Calculated properties

InGaZnO4 in the amorphous state, O atom (neighbours Zn at 1.96 Å (which has 4 O), Ga at 2.03 Å (5 O), In at 2.13 Å (5 O), In at 2.29 Å (6 O); 2.71 Å from the defect) at an O vacancy (charge +2; the missing O was bonded to 1 In, 1 Ga and 2 Zn; nearest metals Zn at 2.2 Å, Zn at 2.4 Å, In at 2.4 Å, Ga at 3.0 Å and In at 3.6 Å)
functional: r²SCAN with a full core hole
remark: such values missed their lab check; a learned potential made the glass; includes a lasting rearrangement of the glass
chemical shift of the O K absorption edge onset vs. the same atom with the defect absent: 0.23 eV
defect-induced shift of the same atom's O K-edge absorption centroid: 0.26 eV